{"compound": "(110)-oriented LaPt surface", "space_group": "Fm-3m, cubic", "system": "t_film = 12.6 Å", "method": "rev-vdW-DF2", "surface energy [J/m2]": 1.19}
{"compound": "(100)-oriented In4AlP4Sb surface", "space_group": "Imm2, orthorhombic", "system": "t_film = 8.4 Å", "method": "DFT (PBEsol)", "ionization energy [eV]": 4.65}
{"compound": "scheelite-type SrMoO4", "space_group": "I41/a", "system": "K substituting for Sr, 1 in 8", "method": "r2SCAN meta-GGA", "substitution energy [eV]": 5.88}
{"compound": "Mg2Cd3ZnS6", "space_group": "P3m1, trigonal", "system": "substitutional In on the Cd site (site 1 of 3), substitution level 1/12", "method": "r²SCAN+rVV10", "remark": "doubtful: the moment doesn't fit the electron count, so bands are partly filled on this k-mesh", "net spin moment of the cell [μB]": 0.775, "largest spin moment on one atom [μB]": 0.163}
{"compound": "BaIn4Ga3", "space_group": "P4/mmm, tetragonal", "system": "neutral In monovacancy, 32-atom cell, chemical potentials of the pure elements", "method": "DFT (PBEsol)", "remark": "doubtful", "formation energy [eV]": 0.61}
{"compound": "MoCo3Si4", "space_group": "R3, rhombohedral", "system": "substitutional Al on the Si site (next to 6 Co, 1 Mo and 6 Si), substitution level 1/16", "method": "MACE-MPA-0 (machine-learned potential)", "substitution energy [eV]": 0.11}
{"compound": "Y3BiO7", "space_group": "P-1, triclinic", "system": "substitutional Hf on the Bi site (site 2 of 2), substitution level 1/4", "method": "HSE06 hybrid DFT", "calculated widest gap near the Fermi level [eV]": 2.369, "calculated gap between filled and empty levels [eV]": 2.369, "net spin moment of the cell [μB]": 1, "largest spin moment on one atom [μB]": 0.472}
{"compound": "(100)-oriented CdHg2S3 surface", "space_group": "Cmc2_1, orthorhombic", "system": "t_film = 18.6 Å", "method": "rSCAN", "remark": "doubtful: it includes the strain energy of another functional's geometry", "surface energy [J/m2]": 0.22}
{"compound": "(100)-oriented Mg2Cd3Se2Te3 surface", "space_group": "I-4m2, tetragonal", "system": "t_film = 8.9 Å", "method": "DFT (PBEsol)", "ionization energy [eV]": 5.64}
{"compound": "L12 CrPt3", "method": "AM05", "remark": "doubtful: it includes the strain energy of another functional's geometry", "formation energy [eV/atom]": -0.23}
{"compound": "RbCl2", "space_group": "I4/mmm", "system": "(100) surface, 6.7 Å film", "method": "HSE06 hybrid DFT", "calculated band gap [eV]": 3.07}
{"compound": "Hf2NiAl3", "space_group": "R-3m, rhombohedral", "system": "substitutional Nb on the Hf site, substitution level 1/8", "method": "r2SCAN meta-GGA", "density of states within about 0.4 eV of the Fermi level [states/eV per atom]": 0.715}
{"compound": "Sr3In4Ge2", "space_group": "C2/m", "system": "(110) surface, 8.6 Å film", "method": "r2SCAN meta-GGA", "work function [eV]": 3.44}
{"compound": "iron diindium tetraselenide", "space_group": "I-42m, tetragonal", "system": "substitutional Zn on the Fe site, substitution level 1/5", "method": "HSE12s", "net spin moment of the cell [μB]": 16, "largest spin moment on one atom [μB]": 3.651}
{"compound": "Sc2ZrNiCu2AlGa2", "space_group": "Amm2", "method": "PET-OMat-S (machine-learned potential)", "remark": "doubtful: the cell and its end members may not have kept one structure", "energy of mixing from Sc2ZrNiCu2Al3 and Sc2ZrNiCu2Ga3 in the Amm2 structure [meV/atom]": -2.851}
{"compound": "Y6As5Bi", "space_group": "C2/m", "method": "DFT (PBEsol)", "lowest optical phonon at the zone centre (negative if imaginary) [cm⁻¹]": 79.89}
{"compound": "(10-10)-oriented Ra2SrPo3 surface", "space_group": "P-3m1, trigonal", "system": "t_film = 17.4 Å", "method": "HSE06 hybrid DFT", "calculated smallest direct gap [eV]": 1.417}
{"compound": "Mn21Au2C6", "space_group": "Cm, monoclinic", "system": "middle one of the dopant pairs", "method": "DFT (PBEsol)", "remark": "doubtful", "shortest distance between the two Au atoms [Å]": 3.516}
{"compound": "Hg4Ag4Pd", "space_group": "I4/mmm, tetragonal", "method": "MACE-MPA-0 (machine-learned potential)", "elastic Debye temperature [K]": 123.4}
{"compound": "Ba2AgO6I", "space_group": "R-3, rhombohedral", "system": "neutral Ba monovacancy, supercell of 40 atoms", "method": "DD-RSH-CAM", "remark": "doubtful: the moment doesn't fit the electron count, so bands are partly filled on this k-mesh", "calculated widest gap near the Fermi level [eV]": 1.955, "calculated gap between filled and empty levels [eV]": 0.000, "net spin moment of the cell [μB]": 0.750, "largest spin moment on one atom [μB]": 0.174}
{"compound": "Co2PtNi2Al5", "space_group": "P4mm", "system": "neutral Pt-on-Al antisite (next to 5 Al, 4 Ni and 4 Pt), 40-atom cell", "method": "r2SCAN meta-GGA", "density of states within about 0.4 eV of the Fermi level [states/eV per atom]": 0.462}
{"compound": "SrMn2F6", "space_group": "P-31m, trigonal", "method": "HSE06 hybrid DFT", "calculated widest gap near the Fermi level [eV]": 4.630, "calculated gap between filled and empty levels [eV]": 4.630, "largest spin moment on one atom [μB]": 4.462}
{"compound": "Mg9LaRh3", "space_group": "P-1, triclinic", "method": "HSE06 hybrid DFT", "density of states within about 0.4 eV of the Fermi level [states/eV per atom]": 0.491}
{"compound": "Sr4Hf3TiO12", "space_group": "P-1, triclinic", "system": "substitutional N on the O site (site 5 of 6), substitution level 1/24", "method": "N12", "calculated widest gap near the Fermi level [eV]": 1.116, "calculated gap between filled and empty levels [eV]": 0.722}
{"compound": "tetragonal potassium manganese trifluoride", "space_group": "I4/mcm, tetragonal", "system": "substitutional Cu on the Mn site, substitution level 1/8", "method": "HSE06 hybrid DFT", "calculated widest gap near the Fermi level [eV]": 2.504, "calculated gap between filled and empty levels [eV]": 1.918, "net spin moment of the cell [μB]": 4, "largest spin moment on one atom [μB]": 4.617}
{"compound": "(110)-oriented NbWMo surface", "space_group": "C2/m, monoclinic", "system": "t_film = 7.8 Å", "method": "r²SCAN+SOC", "remark": "doubtful: it includes the strain energy of another functional's geometry", "surface energy [J/m2]": 3.33}
{"compound": "CaPd2Au4", "space_group": "I4/mmm, tetragonal", "method": "HSE06 hybrid DFT", "density of states within about 0.4 eV of the Fermi level [states/eV per atom]": 0.250, "shear modulus (Hill average) [GPa]": 31.01, "Young's modulus (Hill average) [GPa]": 85.35, "elastic constant C11 [GPa]": 152.2, "elastic constant C12 [GPa]": 119.1, "elastic constant C13 [GPa]": 75.78}
{"compound": "Fe3Ni20B6", "space_group": "Fm-3m, cubic", "method": "PBEsol+DMFT", "largest lasting moment of a d shell in the paramagnet [μB]": 2.795, "largest instantaneous moment of a d shell [μB]": 2.949}
{"compound": "Mg7TiH16", "space_group": "Fm-3m, cubic", "system": "neutral Mg monovacancy (site 2 of 2), supercell of 24 atoms", "method": "DFT (PBEsol)", "remark": "doubtful", "spin polarisation near the Fermi level [%]": 42.04}
{"compound": "Ru3Co2Ni", "space_group": "P3m1, trigonal", "method": "HSE06 hybrid DFT", "density of states within about 0.2 eV of the Fermi level [states/eV per atom]": 0.436, "spin polarisation near the Fermi level [%]": -3.11, "largest spin moment on one atom [μB]": 2.199}
{"compound": "AlBN2", "space_group": "P-4m2, tetragonal", "method": "HSE12s", "calculated band gap [eV]": 4.01}
{"compound": "ZrTi2Sn2S10", "space_group": "C2/m, monoclinic", "method": "rVV10", "remark": "without LO-TO splitting", "highest zone-center phonon frequency [cm-1]": 374}